C on B's site beside an adatom of H in free-standing monolayer h-BN
functional: r2SCAN+rVV10
remark: the carrier is lower when delocalised; one charge is never the lowest in HSE06 (negative U); such values missed their lab check
E(+1/0) - E_VBM: -1.00 eV
ε(+1/0) vs. vacuum: -7.04 eV

N on Se's site in free-standing monolayer SnSe (puckered)
functional: r2SCAN+rVV10 + SOC
remark: one charge is never the lowest in HSE06 (negative U); such values missed their lab check
E(+1/0) - E_VBM: 0.09 eV
E_CBM - E(+1/0): 1.21 eV
ε(+1/0) vs. vacuum: -4.55 eV
E(0/-1) - E_VBM: 0.26 eV
E_CBM - E(0/-1): 1.05 eV
ε(0/-1) vs. vacuum: -4.39 eV

A-La₂O₃, fluorine–vacancy complex (FO–VLa), ground-state structure at each charge state q
functional: r2SCAN
remark: one charge would lose its carrier to a band; not checked against measurements
E(-2/-3) - E_VBM: 4.40 eV
∂(ε(-2/-3) − E_VBM)/∂P: 10 meV/GPa
linear pressure coefficient of E_CBM − ε(-2/-3): -8 meV/GPa

single As atom adsorbed on a free-standing β-arsenene monolayer
functional: r2SCAN+rVV10 + SOC
remark: depends on the cell's size; such values missed their lab check
E(+1/0) - E_VBM: -0.30 eV
E_CBM - E(+1/0): 2.09 eV
ε(+1/0) vs. vacuum: -5.84 eV
E(0/-1) - E_VBM: 1.32 eV
E_CBM - E(0/-1): 0.48 eV
ε(0/-1) vs. vacuum: -4.23 eV

ordered Sc₀.₁₂₅Al₀.₈₇₅N (Cm, no. 8), aluminum-site lanthanum (LaAl), ordered alloy, Wyckoff position 2a, coordinated by 4 N at an average distance of 1.91 Å
functional: r2SCAN with HSE06 band edges + a polaron self-interaction correction
remark: less sure for a partly filled d or f shell; the host's gap may be too narrow
E(+1/0) - E_VBM: 0.82 eV
E_CBM - E(+1/0): 4.53 eV

α-quartz SiO₂, tin–vacancy complex (SnSi–VO), N↑ − N↓ equivalent to 0 μB at q = +2 and 1 μB at q = +1
functional: HSE06
remark: it has rearranged away from the named sites; one charge is never the lowest (negative U); an unsure charge correction
E(+2/+1) - E_VBM: 2.05 eV
E_CBM - E(+2/+1): 5.77 eV

Mo atom inserted into amorphous In₂O₃, average of the lowest-energy sites of the cells
functional: HSE06 on r2SCAN geometries
remark: not checked against measurements; a learned potential made the glass; an electronic state is unsure; charge or spin leaves the guest in some cells; a charge between them is left out, as it didn't stay on the guest; inside a band
E(+6/0) - E_VBM: 2.41 eV

isolated Se adatom on an unsupported 1T-SnSe₂ monolayer
functional: dielectric-dependent range-separated hybrid r2SCAN
remark: one charge is never the lowest in HSE06 (negative U); such values missed their lab check
E(+2/+1) - E_VBM: 0.83 eV
E_CBM - E(+2/+1): 1.53 eV
ε(+2/+1) vs. vacuum: -6.21 eV
E(+1/0) - E_VBM: 0.75 eV
E_CBM - E(+1/0): 1.61 eV
ε(+1/0) vs. vacuum: -6.30 eV

4H-SiC, nitrogen at an interstitial site (Nᵢ), N↑ − N↓ equivalent to 0 μB at q = +1 and 1 μB at q = 0
functional: DD-r2SCAN
E(+1/0) - E_VBM: 0.99 eV
E_CBM - E(+1/0): 2.51 eV

monoclinic HfO₂, arsenic at an interstitial site (Asᵢ)
functional: G₀W₀@r2SCAN + r2SCAN relaxation energies
remark: a lower state may be missing; the host's gap may be too narrow; not converged with the cell's size; not checked against measurements
E(-1/-3) - E_VBM: 4.57 eV

hafnon (HfSiO₄), silicon vacancy defect (VSi), ground-state structure at each charge state q
functional: HSEsol
remark: the same atoms are lower as another defect; not checked against measurements
E(0/-1) - E_VBM: 2.32 eV
∂(ε(0/-1) − E_VBM)/∂P: -1 meV/GPa
linear pressure coefficient of E_CBM − ε(0/-1): 24 meV/GPa

Fe atom at an interstitial site inside a suspended 2H-MoTe₂ monolayer
functional: r2SCAN+rVV10
remark: such values missed their lab check
E(0/-1) - E_VBM: 1.23 eV
E_CBM - E(0/-1): -0.05 eV
ε(0/-1) vs. vacuum: -3.85 eV

beta-Ga2O3 (C2/m), interstitial Fe
functional: HSE06
remark: a lower state may be missing; less sure for a partly filled d or f shell; the host's gap may be too narrow; this method missed its lab check
E(+3/+2) - E_VBM: 2.10 eV
E_CBM - E(+3/+2): 2.12 eV
E(+2/+1) - E_VBM: 3.45 eV
E_CBM - E(+2/+1): 0.77 eV

an adatom of Cl on free-standing monolayer 1T-ZrSe2
functional: r2SCAN+rVV10
remark: a shallow level, mostly set by the cell's size; depends on the cell's size; one charge is never the lowest in HSE06 (negative U); such values missed their lab check
E(0/-1) - E_VBM: 0.16 eV
E_CBM - E(0/-1): 0.68 eV
ε(0/-1) vs. vacuum: -5.83 eV

substitutional Mn–S vacancy complex, with Mn at the W site, in freestanding monolayer 2H-WS₂
functional: rev-vdW-DF2
remark: such values missed their lab check
E(-1/-2) - E_VBM: 2.68 eV
E_CBM - E(-1/-2): -0.82 eV
ε(-1/-2) vs. vacuum: -3.25 eV

ZnInGaO₄ (R3m, no. 160), zinc-site cobalt (CoZn)
functional: HSE06
remark: less sure for a partly filled d or f shell; a charge may not be stable; the host's gap may be too narrow; this method missed its lab check
E(+2/+1) - E_VBM: 0.14 eV
E_CBM - E(+2/+1): 2.89 eV